crystal  space group  functional  remark  result
B₆Co₂F₃NO₁₂  P1  r²SCAN+U+rVV10  the magnetic order is undecided  magnetic moment 0.25 μ_B/atom
Mn₄Pt₂Si  Pmmm  r2SCAN  -  average volume per atom 15.1 A^3/atom
Li₃Te₂  C2  r2SCAN  -  computed smallest direct gap 1.22 eV
As₅Ba₂La₂Nb  I4/mmm  r2SCAN  -  volumetric mass density 5.70 g/cm^3; energy relative to competing phases 330 meV/atom; atomization energy per atom 4.36 eV per atom; N(E_F) 0.32 per eV per atom